Simulation summary

DFT (PBE) predicts that FePt2Pd (Pmmm) (on the lattice of FePt2Ni) has a magnetic moment per atom of 0.9 μB/atom.